Calculated properties

## an O vacancy with added N near the interface of amorphous SiO2 on amorphous InGaZnO4 (model 2), 2.3 Å into the amorphous InGaZnO4 from interface 1
DFT-HSE06 results
remark: one site in one model; a metastable level; the glass itself may hold the carrier; includes a wider rearrangement of the stack; this method missed its lab check
+1/0 trap level above the valence band edge of amorphous InGaZnO4: 2.33 eV